* SrPdP6 in C2/m: DFT (r2SCAN) nearest neighbours (P–P) 2.23 Å, nearest neighbours (Pd–P) 2.39 Å, nearest neighbours (Sr–Pd) 3.08 Å
* CsRbGeO3 in C2/m: DFT (r2SCAN) energy above hull 2 meV/atom, cohesive energy 4.20 eV/atom, density 4.54 g/cm³
* hcp Ar in P63/mmc: hybrid DFT (HSE06) calculated band gap 10.40 eV [measured: Ar (fcc, Fm-3m): band gap = 14.2 eV]
* W4Mn3 in P6/mmm: DFT (r2SCAN) nearest neighbours (Mn–Mn) 2.42 Å, nearest neighbours (W–W) 2.43 Å
* C10H20CuN2O4 in P1: r²SCAN+rVV10 electrons per atom (filled shells, C 2p) 2.7, band centre from the valence band top (filled shells, C 2p) -5.29 eV, electrons per atom (filled shells, O 2p) 4.7, band centre from the valence band top (filled shells, O 2p) -4.04 eV
* WPt12Cu3 in P4/mmm: DFT (r2SCAN) colour CIELAB (L*) 85, colour CIELAB (a*) 1, colour CIELAB (b*) 3, colour CIELAB (C*) 3
* NaTl3MnCl6 in R-3c: r²SCAN+U+rVV10 band centre from the valence band top (filled shells, Cl 3p) -2.13 eV
* SrTi3(BO3)4 in C2: r²SCAN+U calculated band gap 0.76 eV
* BaPt2O6 in P-31m: DFT (r2SCAN) plasma frequency 0.50 eV, rms Fermi velocity 1.72 ×10⁵ m/s, resistivity times mean free path 380 ×10⁻¹⁶ Ω m², lowest plasma frequency 0.03 eV, highest plasma frequency 0.61 eV, resistivity times mean free path along best axis 254 ×10⁻¹⁶ Ω m²
* Nb2W4Si5 in Ibam: DFT (r2SCAN) absorption of a small sphere in water (400 to 700 nm) 12 μm²/μm³, absorption of a small sphere in water (700 to 1350 nm) 5.5 μm²/μm³
* ZrIBr2 in Ama2: r²SCAN+rVV10 shifted to the HSE06 gap refractive index at 589 nm (along a) 0.30, refractive index at 589 nm (along b) 2.16, refractive index at 589 nm (along c) 2.22
* CdNpF6 in Fm-3m: r²SCAN+U site moments (Np) 2.58 μB
* UCo4B4 in P4_2/nmc: DFT (r2SCAN) states at Fermi level with spin-orbit coupling 0.52 per eV per atom
* ScCoAl4 in Pmma: DFT (r2SCAN) wavelength (dip in reflectance) 470 nm, reflectance (dip in reflectance) 51 %
* KLiHgTe2 in I-4m2: r²SCAN+rVV10 distance to the next valence band 0.00 eV
* La2Ru2Al in Cmce: DFT (r2SCAN) volume 22.2 Å³ per atom